With r2SCAN+rVV10, we obtain for a Co atom (in C12H9Co2O6; bonded to 4 C; one of 2 alike) of reacted dicobalt hexacarbonyl tert-butylacetylene (split into C12H9Co2O6 (on Pt) and H (on Pt)) on clean Pt(111) (coverage 0.94 per nm²) (remark: other products may be lower) a shortest bond length Co-C of 1.73 Å, a longest bond length Co-C of 1.97 Å and a height above the adsorbate-free surface's top heavy atom of 2.2 Å.